{"formula": "hydrogen-passivated Si(100)-2×1 surface with one H bonded to each dimer Si atom", "case": "reaction Si-H* + AlMe3 → Si-Me* + AlHMe2 (ligand's swap with surface hydrogen), cell area 1.18 nm²", "xc": "rev-vdW-DF2//r2SCAN+rVV10", "remark": "not checked against measurements", "E_ads before reaction (negative = bound) [eV]": -0.50, "reaction energy after byproduct desorption, relative to the separated reactants [eV]": 0.01, "E(separated products) − E(separated reactants) at the best site found [eV]": -0.04, "ΔE_rxn from separated reactants to products still adsorbed on the surface [eV]": -0.51, "ΔE for desorption of the volatile product [eV]": 0.53}
{"formula": "aminated monoclinic HfO2(001), with 3.8 bridging NH2 and 3.8 bridging OH per nm²", "case": "reaction N-H* + ZnEt2 → N-ZnEt* + C2H6 (first ligand exchange), cell area 1.06 nm²", "xc": "RPBE//r2SCAN+rVV10", "remark": "not checked against measurements", "E_ads before reaction (negative = bound) [eV]": 0.59, "reaction energy after byproduct desorption, relative to the separated reactants [eV]": -0.39, "E(separated products) − E(separated reactants) at the best site found [eV]": -0.25, "ΔE_rxn from separated reactants to products still adsorbed on the surface [eV]": -0.04, "ΔE for desorption of the volatile product [eV]": -0.35}
{"formula": "α-cristobalite SiO2(101) with a single-silanol density of 4.9 nm⁻²", "case": "reaction O-Si(NMe2)3* + NH3 → O-Si(NH2)(NMe2)2* + HNMe2 (co-reactant's ligand exchange; following O-H* + Si(NMe2)4 → O-Si(NMe2)3* + HNMe2; the grafted Si is bonded to one O of the surface), cell area 1.63 nm²", "xc": "RPBE//r2SCAN+rVV10", "remark": "not checked against measurements", "E_ads before reaction (negative = bound) [eV]": -0.31, "reaction energy after byproduct desorption, relative to the separated reactants [eV]": -0.54, "E(separated products) − E(separated reactants) at the best site found [eV]": -0.59, "ΔE_rxn from separated reactants to products still adsorbed on the surface [eV]": -0.49, "ΔE for desorption of the volatile product [eV]": -0.05}
{"formula": "H/Ge(110) at a coverage of one H on every top-layer Ge atom", "case": "etch step (*Ge)(*GeH)2GeCl + HCl(g) → (*GeH)2GeCl2 + *GeH (HCl breaking the Ge-Ge back bond), cell area 1.36 nm²", "xc": "r2SCAN+rVV10", "remark": "not checked against measurements", "E_ads of the reactant (negative if bound) [eV]": -0.22, "relative energy of the product (separated reactants = 0) [eV]": -0.10}